Computed values

ωB97M-V//ωB97X-D3(BJ) run on gas-phase dissociative electron attachment e⁻ + InMe(NCO) → In(NCO)⁻ + CH3 (remark: not checked against measurements) finished: minimum energy thermochemically required for the reaction at 0 K = 0.05 eV
r2SCAN-D4/SMD//B3LYP-D4 run on reaction of the OH⁻ anion with Ge(GeH3)(SiH3)(OH)–SiH3 (model compound for SiGe) that cleaves the Ge–Si linkage in water, 3 further explicit waters, etchant at 1 mol/L, associative path (remark: this method missed its lab check) finished: ΔG of the reactant complex vs. separated reactants (25 °C) = 3.8 kJ/mol, G_rel of the Ge–O bond-forming, H-transfer transition state TS1 (25 °C, zero at separated reactants) = 27.9 kJ/mol, free energy of intermediate 1 (adduct) at 25 °C with respect to the separated reactants = 29.6 kJ/mol, free energy of intermediate 2, with the bond cleaved and a new group on the centre, relative to the isolated reactants at 25 °C = 77.4 kJ/mol, Gibbs free energy of TS3 (H transfer) relative to the separated reactants at 25 °C = 75.6 kJ/mol, G(product complex) − G(separated reactants) at 25 °C = 1.9 kJ/mol